Computed values

| Compound | Case | Functional | Remark | Result |
|---|---|---|---|---|
| zincblende GaAs | O_As–O_As, charge +2, C2v symmetry, local vibrational mode: the 3rd highest of 6, shared by the defect's O and O | HSE06 at r2SCAN's lattice | - | harmonic wavenumber (64-site cell, one k-point) 408 cm-1 |
| α-GaN | P_N–F_i, charge -1, Cs symmetry, local vibrational mode: the highest of 9, mostly of atoms other than the defect's F | r2SCAN | the structure may be metastable in r2SCAN | harmonic wavenumber 809 cm-1 |
| amorphous InGaZnO4 with 6.9 OH/nm² | band of the antisymmetric Si-H stretch of SiH2 bonded to two O (one mode per cell) at the reacting site after the step O-SiH3* + H2O → O-SiH2(OH)* + H2 (earlier: SiH3(NiPr2) binds at O-H and loses NiPr2 as HNiPr2), lateral cell size 1.2 nm² | rev-vdW-DF2 | such values missed their lab check in r2SCAN+rVV10; one small patch, and a learned potential made the glass; the product may have lower forms | harmonic wavenumber 2060 cm-1 |
| hydroxylated α-Al2O3(0001), with 15.3 bridging OH per nm² | band of the rock of CH2 bonded to C and Si (mixed with the Si-C stretch of CH2 bonded to C and Si; the lower in wavenumber of 2 such; one mode per cell) at the reacting site after the step O-H* + Si(nPr)Cl3 → O-Si(nPr)Cl2* + HCl, 1.4 nm² cell | PBEsol | such values missed their lab check in r2SCAN+rVV10; the product may have lower forms | harmonic wavenumber 718 cm-1 |
| SiO2(101) (α-cristobalite, 4.9 single silanols/nm²) | band of the antisymmetric B-O stretch of OH bonded to B (one mode per cell) at the reacting site before the step B-O-H* + Hf(NMe2)4 → B-O-Hf(NMe2)3* + HNMe2 (earlier: BCl3 binds at O-H and loses Cl as HCl, then H2O replaces the grafted group's Cl with OH, releasing HCl (twice)), lateral cell size 1.6 nm² | r2SCAN+rVV10 | such values missed their lab check in r2SCAN+rVV10 | harmonic wavenumber 1368 cm-1; harmonic wavenumber with D in place of H 1354 cm-1 |
| zincblende InP | N_P–H_i, charge 0, C3v symmetry, local vibrational mode: the 3rd highest of 4, 2-fold degenerate | HSE06 at r2SCAN's lattice | - | harmonic wavenumber (64-site cell, one k-point) 447 cm-1 |
| fully passivated Ge(100)-2×1 with one SH on each dimer atom along one side of the row and one H on each along the other | band of the rock of CH3 bonded to N (the 2nd highest in wavenumber of 3 such; 3 modes per cell) at the reacting site after the step S-H* + Hf(NMe2)4 → S-Hf(NMe2)3* + HNMe2, lateral cell size 1.3 nm² | rev-vdW-DF2 | the product may have lower forms | harmonic wavenumber (intensity-weighted mean) 1113 cm-1 |
| β-Si3N4(0001) with OH and NH coverages of 6.0 and 6.0 nm⁻² | band of the Si-O stretch of OH bonded to Si (mixed with the antisymmetric Si-N stretch of NH bonded to two Si; the lower in wavenumber of 2 such; 6 modes per cell), lateral cell size 1.5 nm² | r2SCAN+rVV10 | such values missed their lab check in r2SCAN+rVV10 | harmonic wavenumber (intensity-weighted mean) 880 cm-1; harmonic wavenumber with D in place of H 904 cm-1 |